DFT results

The band of the Ge-Cl stretch of Cl bonded to Ge (4 modes per cell) on Si0.5Ge0.5(100)-(2×1) with the single dangling bond of every dimer atom passivated by Cl (computational cell 1.2 nm² in area) was studied in rev-vdW-DF2 (remark: one random arrangement of the alloy), where its bond length averaged over the stretching bonds equals 2.182 Å.

Within r2SCAN+rVV10 with HSE06 band edges, an arsenic dopant on a molybdenum site in 2H-MoTe2 in P63/mmc, #194 (atoms exchanged with reservoirs of the pure elements) (remark: not checked against measurements) is found to have a formation energy with the Fermi level at midgap of 3.13 eV and a ground-state defect charge for EF − EV = Eg/2 of 0.00 e.

Within LAK on r2SCAN geometries, an O atom (bonded to 3 In and 1 Zn; 3.88 Å from the defect) at interstitial H (charge +1; as a hydroxyl; nearest metals Ga at 2.4 Å, In at 2.6 Å, Zn at 3.2 Å, Zn at 3.4 Å and Ga at 3.8 Å) in low-density amorphous structure of InGaZnO4 at 5.24 grams per cubic centimetre (remark: such values missed their lab check; a learned potential made the glass; the structure isn't a minimum in HSE06) is found to have a ¹⁷O quadrupolar coupling constant C_Q of 3.36 MHz.

The reaction [C4H10O3P]* + Ru(dmbd)(CO)3 → [C4H10O3P]Ru(dmbd)(CO)2* + CO (Ru(dmbd)(CO)3 = tricarbonyl(2,3-dimethylbutadiene)ruthenium) at a full inhibitor layer of butylphosphonic acid (bound by BuPO3H2 → PC4H10O3* + ½ H2; 5.4 per nm²), less one molecule per cell, on bare Cu(111) (1.48 nm² cell) was studied in rev-vdW-DF2//r2SCAN+rVV10 (remark: not checked against measurements; from a constrained structure, not a true saddle; the reference layer relaxed to a lower form), where its ΔETS (vs. separated reactants) equals 3.20 eV and its surface reaction barrier starting from the adsorbed state equals 3.58 eV.